formula, space group, case, theory, remark, result
D019 Co₃W, -, single silver impurity atom, DFT (r2SCAN), it replaces Co; with a chemical potential of 0.0 eV for the replaced atom, enthalpy of solution from the pure element 1.96 eV
Ta₂N, #162, dilute yttrium incorporated on the tantalum sublattice, DFT (r2SCAN), with a chemical potential of -0.39 eV for the replaced atom, enthalpy of solution from the pure element 0.17 eV
Cr, Im-3m, dilute Te solute, DFT (r2SCAN), it replaces Cr, enthalpy of solution from the pure element 2.23 eV; enthalpy of solution at saturation 3.04 eV; volume difference relative to the pure host 6.2 Å³ per solute atom
CoSn, P6/mmm, dilute Si solute, DFT (r2SCAN), it replaces Sn; with a chemical potential of 0.0 eV for the replaced atom, enthalpy of solution from the pure element -0.20 eV
PtNi₇Si₈, #2, single vanadium impurity atom, DFT (r2SCAN), it replaces Ni; with a chemical potential of -0.85 eV for the replaced atom, enthalpy of solution from the pure element 0.00 eV
L10 IrMn, -, single gallium impurity atom, DFT (r2SCAN), it replaces Ir; with a chemical potential of -0.66 eV for the replaced atom, enthalpy of solution from the pure element -0.85 eV
epsilon-TaN, #189, single tungsten impurity atom, DFT (r2SCAN), it replaces Ta; with a chemical potential of -1.69 eV for the replaced atom, enthalpy of solution from the pure element 0.31 eV
epsilon-Ag3Sn, Pmmn, dilute Zn solute, DFT (r2SCAN), it replaces Sn; with a chemical potential of 0.0 eV for the replaced atom, enthalpy of solution from the pure element 0.04 eV